First-principles data

Ge7Sn5 (C2) by r2SCAN => ΔHf 0.18 eV per atom